Calculated properties

| compound | symmetry | system | theory | remark | result |
|---|---|---|---|---|---|
| MnFePd<sub>3</sub>Ni<sub>3</sub> | No. 115 | +1% biaxial strain in (001), no Poisson relaxation | GGA-PBEsol | - | net magnetic moment 1.22 μB per atom |
| Zr<sub>2</sub>VN<sub>3</sub> | No. 71 | - | GGA-PBE | doubtful: it includes the strain energy of another functional's geometry | formation energy -1.63 eV per atom |
| KAlNb2O6 | P4/mmm | - | GGA-PBE | without LO-TO splitting | highest zone-center phonon frequency 708 cm⁻¹ |
| ScHfH<sub>4</sub> | No. 166 | - | r²SCAN | doubtful: it includes the strain energy of another functional's geometry | formation energy -0.67 eV per atom |
| HfZrTiN<sub>3</sub> | No. 187 | - | GGA-PBE | - | lattice constant a 3.104 Å; lattice constant c 16.07 Å; density 8.904 g/cm³; mean distance to the nearest neighbour 2.223 Å; shortest distance from Ti to its first shell of neighbours 2.193 Å; longest distance from Ti to its first shell of neighbours 2.198 Å |
| TaHfS2Se2 | P-6m2 | - | rev-vdW-DF2 | - | density of states within about 0.2 eV of the Fermi level 0.550 states/eV per atom |
| HfSnSe4 | Imma | - | r²SCAN | - | density 6.336 g/cm³; mean distance to the nearest neighbour 2.687 Å; lattice constant a 7.570 Å; lattice constant b 7.717 Å; lattice constant c 11.00 Å; mean distance from the Hf site to its 6 nearest neighbours 2.684 Å |
| AuAgPb3 | C2 | -1.5% uniaxial strain along [001] | GGA-PBE | - | density of states within about 0.2 eV of the Fermi level 0.436 states/eV per atom |